Computed values

Ca4Au2BiP [P2/m]
functional: DFT (r2SCAN)
mean distance from the Bi site to its 6 nearest neighbours: 3.243 Å

Bi4Te4SeS [P2/m]
functional: r2SCAN+rVV10
mean distance from the Bi site to its 6 nearest neighbours: 3.044 Å

In2GaAsBi2 [Cm]
functional: DFT (r2SCAN)
mean distance from the Bi site to its 6 nearest neighbours: 3.121 Å

Ag5BiF8 [C2/m]
functional: DFT-PBEsol
mean distance from the Bi site to its 6 nearest neighbours: 2.259 Å

BiTeSe [C2/m]
functional: DFT (r2SCAN)
remark: doubtful: the cells may differ in a second way, such as a distortion that only some of them made, so their differences needn't come from the stated change
mean distance from the Bi site to its 6 nearest neighbours: 3.144 Å

Bi2GeTe4 [C2/m]
functional: DFT-PBEsol
mean distance from the Bi site to its 6 nearest neighbours: 3.137 Å

Ca4PBiBr2 [P2/m]
functional: DFT (r2SCAN)
mean distance from the Bi site to its 6 nearest neighbours: 3.050 Å